First-principles data

In2GaAl2N5 (space group I-4m2) was studied in optB86b-vdW, where its harmonic mean of the directional hole effective masses equals 0.354 m₀.
Ge5S3Te2 (space group C2/m) was studied in HSE, where its computed E_gap equals 0.52 eV.